First-principles data

At the PBEsol (partly with r2SCAN force constants) + T-matrix and Boltzmann transport level, an Ag-for-Zn substitution in indium gallium zinc oxide (ZnInGaO4) in #160 (ordered host, defect charge +1, defect density 1E20/cm³, carrier scattering of phonons omitted, direction-averaged) (remark: the same calculation in r2SCAN missed its lab check on dopants that give free carriers; the real, disordered material conducts heat much less well) shows a lattice thermal conductivity at 300 K (with only the defect's mass change) of 21.2 W/(m K).

According to r2SCAN + T-matrix and Boltzmann transport, an Y-for-Si substitution in zinc blende silicon carbide (+1 charge state with 2 unpaired e⁻, excluding scattering by free carriers) (remark: this method missed its lab check on dopants that give free carriers; the defect's scattering is probably a little low; leaves out scattering by the defect's spin or reorientation; may not be converged in the phonon mesh) has a lattice thermal conductivity at 300 K (1e17 defects/cm³) of 500 W/(m K), a lattice thermal conductivity at 300 K (1e18 defects/cm³) of 471 W/(m K), a lattice thermal conductivity at 300 K (1e19 defects/cm³) of 363 W/(m K) and a lattice thermal conductivity at 300 K (1e20 defects/cm³) of 169 W/(m K).